## Al2O3 with a BiTi metal gate
r2SCAN meta-GGA results
remark: a learned potential made the glass
vacuum work function of the electrode cleaved from the insulator: 4.06 eV
work per unit area to separate the interface without relaxation: 0.487 J m⁻²

## Al2O3 with a MnW metal gate
r2SCAN meta-GGA results
remark: a learned potential made the glass
vacuum work function of the electrode cleaved from the insulator: 4.21 eV
work per unit area to separate the interface without relaxation: 2.53 J m⁻²

## Al2O3 with a Mo3Al metal gate
r2SCAN meta-GGA results
remark: a learned potential made the glass
vacuum work function of the electrode cleaved from the insulator: 4.06 eV
work per unit area to separate the interface without relaxation: 1.83 J m⁻²

## Lu3Si on amorphous HfO2
r2SCAN meta-GGA results
remark: a learned potential made the glass
vacuum work function of the electrode cleaved from the insulator: 3.14 eV
work per unit area to separate the interface without relaxation: 3.92 J m⁻²

## HfO2 with a Ta3Co metal gate
r2SCAN meta-GGA results
remark: a learned potential made the glass
vacuum work function of the electrode cleaved from the insulator: 4.00 eV
work per unit area to separate the interface without relaxation: 3.31 J m⁻²

## ZrO2 with a W3Ti metal gate
r2SCAN meta-GGA results
remark: a learned potential made the glass
vacuum work function of the electrode cleaved from the insulator: 3.87 eV
work per unit area to separate the interface without relaxation: 3.63 J m⁻²

## ZrO2 with a WSi3 metal gate
r2SCAN meta-GGA results
remark: a learned potential made the glass
vacuum work function of the electrode cleaved from the insulator: 4.69 eV
work per unit area to separate the interface without relaxation: 1.88 J m⁻²

## HfO2 with a CuHf metal gate
r2SCAN meta-GGA results
remark: a learned potential made the glass
vacuum work function of the electrode cleaved from the insulator: 3.65 eV
work per unit area to separate the interface without relaxation: 3.36 J m⁻²

## AuIr on amorphous ZrO2
r2SCAN meta-GGA results
remark: a learned potential made the glass
vacuum work function of the electrode cleaved from the insulator: 4.95 eV
work per unit area to separate the interface without relaxation: 0.650 J m⁻²

## Al2O3 with a CoIr metal gate
r2SCAN meta-GGA results
remark: a learned potential made the glass
vacuum work function of the electrode cleaved from the insulator: 4.92 eV
work per unit area to separate the interface without relaxation: 1.55 J m⁻²

## ZrO2 with a Pt3Sb metal gate
r2SCAN meta-GGA results
remark: a learned potential made the glass
vacuum work function of the electrode cleaved from the insulator: 4.71 eV
work per unit area to separate the interface without relaxation: 0.547 J m⁻²

## Al2O3 with a NbTa metal gate
r2SCAN meta-GGA results
remark: a learned potential made the glass
vacuum work function of the electrode cleaved from the insulator: 3.79 eV
work per unit area to separate the interface without relaxation: 3.00 J m⁻²

## AuGa on amorphous ZrO2
r2SCAN meta-GGA results
remark: a learned potential made the glass
vacuum work function of the electrode cleaved from the insulator: 4.34 eV
work per unit area to separate the interface without relaxation: 1.04 J m⁻²

## InZr on amorphous ZrO2
r2SCAN meta-GGA results
remark: a learned potential made the glass
vacuum work function of the electrode cleaved from the insulator: 3.55 eV
work per unit area to separate the interface without relaxation: 2.12 J m⁻²

## HfZr on amorphous HfO2
r2SCAN meta-GGA results
remark: a learned potential made the glass
vacuum work function of the electrode cleaved from the insulator: 3.45 eV
work per unit area to separate the interface without relaxation: 4.10 J m⁻²

## HfMo on amorphous HfO2
r2SCAN meta-GGA results
remark: a learned potential made the glass
vacuum work function of the electrode cleaved from the insulator: 3.58 eV
work per unit area to separate the interface without relaxation: 3.70 J m⁻²